First-principles data

compound; space group; system; theory; remark; result; experimental value
BaPd6Sb4; #187; Sn replacing Sb (SnSb) (9-fold site), 1 of 12 replaced; DFT (PBEsol); -; substitution energy -0.2 eV; -
CuMnTe3Y; #63; Ga replacing Mn (GaMn), 1 of 6 replaced; MVS; -; "density of states within about 0.4 eV of the Fermi level 0.244 states/eV per atom; spin polarisation near the Fermi level 49.31 %; net spin moment of the cell 24.18 μB; largest spin moment on one atom 4.349 μB"; -
MgCd2Cl6; C2/m; sheet, 1 layer; TASK; -; electron affinity 2.5 eV; -
Ba3La3O9Y; #146; -; DFT (PBEsol); -; energy of mixing from Ba3Y4O9 and Ba3La4O9 in the R3 structure 15.51 meV/atom; -
Pt5W; #65; -; DFT (PBEsol); -; lowest optical phonon at the zone centre (negative if imaginary) 93.72 cm⁻¹; -
hafnium diantimonide; #129; Ti replacing Hf (TiHf), 1 of 8 replaced; MS-B86bl; -; density of states within about 0.4 eV of the Fermi level 0.361 states/eV per atom; -
Bi4S2Sb2Te7; -; Cd replacing Bi (CdBi) (site 2 of 4) in a sheet, 12.5% Cd-doped; hybrid DFT (HSE06); doubtful: the k-mesh, or the interpolation on it, may be too coarse; computed widest gap near the Fermi level 1.126 eV; -
CuTi2Sb3; P-4m2; Sn substituting for Sb (5-fold site), 1 in 12; vdW-DF2; -; density of states within about 0.4 eV of the Fermi level 0.761 states/eV per atom; -
Hf6PdIn2; P-62m; neutral In-on-Hf antisite (13-fold site), 27-atom cell, from the pure elements; DFT-LDA; doubtful: it includes the strain energy of another functional's geometry; defect formation energy 0.2 eV; -
Y2Pt2Pd4B; I4/mmm; neutral B vacancy, 36-atom cell; hybrid DFT (HSE06); -; density of states within about 0.4 eV of the Fermi level 0.188 states/eV per atom; -
(010)-oriented Ba3Bi4In2 surface; #12; 9.8 Å thick film; optB88-vdW; doubtful: it includes the strain energy of another functional's geometry; surface energy 0.6 J/m2; -
(001)-oriented Nb6Ta2Ti surface; #12; 10.0 Å thick film; hybrid DFT (HSE06); doubtful: it includes the strain energy of another functional's geometry; surface energy 2.7 J/m2; -
cobalt dioxide; -; two-dimensional structure; DFT (PBEsol); -; "density of states within about 0.4 eV of the Fermi level 0.765 states/eV per atom; spin polarisation near the Fermi level -61.30 %; largest spin moment on one atom 0.744 μB"; -
Ag3Pd4Te; #139; neutral Ag antisite on the Te site (AgTe), vs. pure elements, 32 atoms/cell; r2SCAN+SOC; -; defect formation energy 0.2 eV; -
Cr2Pd3Pt5; #6; -; hybrid DFT (HSE06); "not the ground state; doubtful: the cell isn't fully relaxed"; volume 15 Å³/atom; -
InAl4As3Sb2; C2; (100) surface, 14.1 Å film; MVS; -; ionization energy 5.5 eV; -
NiZnAs; F-43m; In substituting for Zn, 1 in 8; MS-PBEl; -; density of states within about 0.4 eV of the Fermi level 0.376 states/eV per atom; -
In2MoPt9; #123; Zn replacing Pt (ZnPt) (site 3 of 4), 1 of 18 replaced; DFT (r2SCAN); -; "lattice constant a 3.996 Å; lattice constant c 11.89 Å; mean distance from the doped site to its 12 nearest neighbours 2.818 Å; change in volume per atom -0.311 %"; -
(110)-oriented In5TiZr4 surface; #123; 6.5 Å thick film; hybrid DFT (HSE06); doubtful: it includes the strain energy of another functional's geometry; surface energy 1.4 J/m2; -
(11-20)-oriented AgAl4Cu surface; #156; 4.2 Å thick film; r2SCAN+rVV10; doubtful: the cells may differ in a second way, such as a distortion that only some of them made, so their differences needn't come from the stated change; work function 4.3 eV; -
S8Sn2TiV; #10; two-dimensional structure, 1 monolayer; rVV10; -; computed band gap 0.0 eV; -
(100)-oriented NbO4V surface; #35; 6.6 Å thick film; DFT (r2SCAN); -; "density of states within about 0.2 eV of the Fermi level 0.174 states/eV per atom; spin polarisation near the Fermi level 74.44 %; largest spin moment on one atom 1.499 μB"; -
AgBr2I; #12; Cd replacing Ag (CdAg), 1 of 8 replaced; DFT (PBEsol); -; substitution energy -0.7 eV; -
In4SSe3; #44; -; r2SCAN+rVV10; -; "computed widest gap near the Fermi level 0.873 eV; computed gap between filled and empty levels 0.873 eV"; -
Nb5MoC3N3; P3m1; neutral C-on-N antisite (site 1 of 3), 48-atom cell; GAM; -; density of states within about 0.4 eV of the Fermi level 0.403 states/eV per atom; -
SSeZn2; #8; neutral Se antisite on the S site (SeS) (site 2 of 4), supercell size: 32 atoms; DFT (r2SCAN); -; "mean outward shift of the defect site's first shell of neighbours 0.083 Å; largest shift of a host atom 0.090 Å"; -
(311)-oriented fluorite-type platinum dialuminide surface; -; 10.7 Å thick film; r2SCAN+SOC; -; computed band gap 0.0 eV; bulk PtAl2 (Fm-3m): band gap 0 eV (a metal, no gap)
Co4Sc2TiZr; #123; -; DFT (PBEsol); doubtful; "density of states within about 0.4 eV of the Fermi level 0.861 states/eV per atom; spin polarisation near the Fermi level 2.66 %; largest spin moment on one atom 0.353 μB"; -
HfSSe; -; sheet; DFT (r2SCAN); -; ionization energy 6.2 eV; -
(010)-oriented AsSe5Y6 surface; #12; 12.1 Å thick film; GAM; doubtful: it includes the strain energy of another functional's geometry; surface energy 0.7 J/m2; -
Br8I4K3RbTe2; #6; -; DFT (PBEsol); -; "hole mass (harmonic mean over directions) 1.039 m_e; energy of mixing from K2TeBr4I2 and Rb2TeBr4I2 in the C2/m structure 0.821 meV/atom"; -
Hf2Zr2S5Se3; P3m1; neutral S interstitial, 36-atom cell, from the pure elements; r2SCAN+D3(BJ)-ATM; -; defect formation energy 1.1 eV; -